Calculated properties

r2SCAN+rVV10 run on film of R3m molybdenum disulfide (0001) on Pnma calcium scandate (100) finished: work of separation = 0.45 J/m2, minimum atom–atom distance between film and substrate = 3.00 angstrom, interface dipole = 0.40 eV